Calculated properties

Crystal; Symmetry; System; Theory; Remark; μ_Ta in the PAW sphere at defect charge state q = 0 [Bohr magnetons]; μ_Ta in the PAW sphere at defect charge state q = -2 [Bohr magnetons]; μ_Ta in the PAW sphere at defect charge state q = -4 [Bohr magnetons]
Si2ON2; Cmc21; Ta on Si's site; DFT (r2SCAN); "the spin is unsure; this charge state isn't settled"; 0.68; 0.48; 0.55